According to PBEsol, a (110)-oriented surface of Ru1 Sn1 Ti1 V1 (space group F-43m, no. 216) (4.4 Å film) has a surface energy of 1.9 J/m2.
According to PBEsol, the (010) surface of RhCo4Pt3 (space group C2/m) (6.6 Å film) has a surface energy of 2.5 J/m2.